formula & symmetry & functional & density [g/cm³] & energy above competing phases [meV/atom] & cohesive energy [eV/atom] & states at Fermi level [per eV per atom] \\
\hline
ScMgNi5 & R3m & DFT (r2SCAN) & 6.73 & 39 & 4.43 & 0.74 \\